Calculated properties

* Ru in P63/mmc, N-P pair (interstitial N and P on Ru's site), 96-site supercell, 2.48 Å apart, sharing no host neighbours, N beside 5 Ru: r2SCAN excess relaxation volume of the pair over the two separated defects combined 1.1 Å^3, largest displacement among the host lattice atoms 0.15 angstrom, N Bader charge -1.05 e, shortest nitrogen-ruthenium distance 1.97 angstrom, P Bader charge -0.14 e, shortest phosphorus-ruthenium distance 2.26 angstrom